Simulation summary

When a Ga atom (bonded to 5 O; to 4 O without the defect; 3.08 Å from the defect) at an O vacancy (charge +2; the missing O was bonded to 2 Ga; nearest metals Ga at 1.9 Å, Ga at 2.7 Å, Ga at 2.8 Å, In at 2.8 Å and Ga at 3.1 Å) in amorphous In-Ga mixed oxide with a molar In-to-Ga ratio of 1:2 is calculated with DFT (r2SCAN) (remark: such values missed their lab check; a learned potential made the glass), the ⁷¹Ga QCC (C_Q) is -9.3 MHz and the quadrupole asymmetry parameter η is 0.70.
We ran LAK on r²SCAN geometries on a Ga atom (bonded to 4 O; 2.71 Å from the defect) at interstitial H (charge -1; as H on metal; nearest metals Ga at 1.6 Å, Ga at 2.7 Å, Zn at 3.0 Å, Zn at 3.0 Å and Ga at 3.1 Å) in amorphous Ga-Zn oxide (Ga:Zn = 2:1) (remark: such values missed their lab check; a learned potential made the glass; usually not the lowest form at this charge; the sign means little, as η is near 1) and found that its ⁷¹Ga QCC (C_Q) is 16.5 MHz.
We ran DFT (r2SCAN) on a Ga atom (neighbours O at 1.84, 1.85 and 1.88 Å; H at 1.66 Å; nearest metal Ga at 3.10 Å; 1.66 Å from the defect) at an O vacancy holding one H (charge +1; as H on metal; the missing O was bonded to 3 Ga; nearest metals Ga at 1.7 Å, Ga at 2.1 Å, Ga at 2.2 Å, Ga at 3.4 Å and Ga at 3.6 Å) in amorphous In-Ga mixed oxide with a molar In-to-Ga ratio of 1:5 (remark: such values missed their lab check; a learned potential made the glass; the structure isn't a minimum in HSE06) and found that its ⁷¹Ga QCC (C_Q) is -16.3 MHz and its quadrupole asymmetry parameter η is 0.68.
We ran LAK on r²SCAN geometries on a Ga atom (bonded to 5 O; 3.86 Å from the defect) at interstitial H (charge +1; as a hydroxyl; nearest metals Zn at 2.4 Å, Ga at 2.6 Å, In at 2.7 Å, Ga at 2.9 Å and Ga at 3.3 Å) in amorphous 1:4:1 indium-gallium-zinc oxide (remark: such values missed their lab check; a learned potential made the glass) and found that its ⁷¹Ga QCC (C_Q) is -26.2 MHz.
We ran r²SCAN with semicore states on a Ga atom (bonded to 5 O at 1.89 to 2.08 Å) in amorphous Ga2O3 (defect-free, quenched sample 5) (remark: such values missed their lab check; a learned potential made the glass) and found that its ⁷¹Ga QCC (C_Q) is -17.7 MHz.
We ran DFT (r2SCAN) on a Ga atom (bonded to 4 O; 3.72 Å from the defect) at interstitial H (charge -1; as a hydroxyl; nearest metals Ga at 2.3 Å, Zn at 2.6 Å, In at 2.7 Å, Ga at 2.7 Å and Ga at 3.0 Å) in amorphous In-Ga-Zn oxide (In:Ga:Zn = 3:2:1) (remark: such values missed their lab check; a learned potential made the glass; it may ionize in a larger cell; metals trap two of the electrons, and in HSE06 such forms are almost never as stable as charge +1) and found that its ⁷¹Ga QCC (C_Q) is 23.6 MHz and its quadrupole asymmetry parameter η is 0.59.
When a Ga atom (bonded to 4 O; 2.77 Å from the defect) at interstitial H (charge -1; as H on metal; nearest metals Ga at 1.7 Å, Ga at 1.8 Å, Ga at 2.8 Å, Ga at 3.0 Å and Ga at 3.6 Å) in amorphous Ga-Zn mixed oxide with a molar Ga-to-Zn ratio of 5:1 is calculated with DFT (r2SCAN) (remark: such values missed their lab check; a learned potential made the glass; usually not the lowest form at this charge; includes a lasting rearrangement of the glass), the ⁷¹Ga QCC (C_Q) is 22.2 MHz and the quadrupole asymmetry parameter η is 0.48.
When a Ga atom (bonded to 5 O; 3.86 Å from the defect) at interstitial H (charge -1; as H on metal; nearest metals In at 1.8 Å, In at 2.1 Å, Ga at 2.7 Å, In at 3.2 Å and Ga at 3.4 Å) in amorphous In-Ga mixed oxide with a molar In-to-Ga ratio of 1:1 is calculated with LAK on r²SCAN geometries (remark: such values missed their lab check; a learned potential made the glass; usually not the lowest form at this charge; includes a lasting rearrangement of the glass), the ⁷¹Ga QCC (C_Q) is 19.0 MHz.